First-principles data

Ta4WC4 [I4/m] was studied in r²SCAN, where its crystallographic density D_x equals 14.88 g/cc, its cohesive energy per atom equals 8.39 eV atom⁻¹ and its DOS(E_F) equals 0.231 per eV per atom. Within r2SCAN+rVV10, AgAuSiSe3 [Cc] (temperature: 300) is found to have a κ_L along c at 300 K (r2SCAN-BTE) of 0.92 W m-1 K-1. Within GGA-PBEsol, Li4ON2 [Imm2] is found to have a crystallographic density D_x of 1.82 g/cc, an energy above the convex hull of competing phases of 151 meV atom⁻¹ and a DOS(E_F) of 0.07 per eV per atom. Within HSE, ordered In0.2Al0.8N [Pna2_1] is found to have a cutoff MFP giving half of the total lattice thermal conductivity at 300 K by the BTE with the HSE06 hybrid functional of 576.1 nm, a directionally averaged lattice thermal conductivity κ_L of the isotopically pure crystal at 300 K from the HSE06 phonon BTE of 64.86 W m-1 K-1 and a relative weight of the four-phonon channel in the scattering of phonons that carry heat, from HSE06-based Boltzmann transport at 300 K of 2.0 %. Within GGA-PBEsol, Yb2GaSi [Amm2] is found to have an enthalpy of formation of -0.61 eV atom⁻¹. Gd2Y2O4TeF2 [R-3m] was studied in r²SCAN, where its shear modulus G equals 62 GPa and its Young's modulus equals 160 GPa. Within r²SCAN, TaW [Cmmm] is found to have a bulk modulus of 254 GPa. CdSn12Te10S3 [R3] was studied in r²SCAN, where its shear modulus G equals 15 GPa and its Young's modulus equals 37 GPa. Within r2SCAN+U, LiCuO2 [I4/m] is found to have an atomic volume of 11.7 Å³/atom. spinel cadmium aluminate was studied in HSE, where its minimum direct CB1–CB2 splitting near the CBM (HSE06, up to 5 eV) equals 4.09 eV. Within r²SCAN, cesium iodate (CsIO3) [I4cm] is found to have a total magnetic moment per atom of 0.00 μB per atom. GeSb2I2 [R-3m] was studied in HSE06+D3, where its atomic volume equals 32.9 Å³/atom.